Computed values

Task: estimate the RPBE on r2SCAN geometries result for Si_Ru substitutional defect in amorphous Ru₇₂B₂₈ (averaged over sites) (remark: the same calculation in r2SCAN missed its lab check; a learned potential made the glass; some hops end in hardly any well; other atoms move most in some hops; some hops differ from the host atom's; sites were chosen for an easy hop of the host's atom).
Answer: ΔE_a vs Ru self-diffusion, vacancy hop (barrier difference − binding) -0.01 eV

Q: What does r2SCAN meta-GGA give for Au_Ru substitutional defect in amorphous Ru₇₀Ta₃₀ (averaged over sites) (remark: this method missed its lab check; a learned potential made the glass; only 2 sites gave a value; sites were chosen for an easy hop of the host's atom)?
A: The ΔE_a vs Ru self-diffusion, vacancy hop (barrier difference − binding) is -0.63 eV.

Task: estimate the r2SCAN meta-GGA result for Be_Ru substitutional defect in amorphous Ru₇₂B₂₈ (averaged over sites) (remark: this method missed its lab check; a learned potential made the glass; sites were chosen for an easy hop of the host's atom).
Answer: ΔE_a vs Ru self-diffusion, vacancy hop (barrier difference − binding) -0.11 eV